When SrBa3(11-20) surface (space group P-6m2) (4.3 Å thick) is calculated with HSE06 (remark: doubtful: it includes the strain energy of another functional's geometry), the surface energy is 0.33 J/m2. When MoSi2O6(001) surface (space group C2/c) (9.7 Å thick) is calculated with PBEsol, the surface energy is 1.58 J/m2. When the (110) surface of MgHfZrPd (space group P4mm) (13.8 Å film) is calculated with PET-OMAD-S (machine-learned potential), the surface energy is 1.51 J/m2. When AlIn4P2Sb3(010) surface (space group Imm2) (4.4 Å thick) is calculated with PET-OMat-S (machine-learned potential), the surface energy is 0.37 J/m2.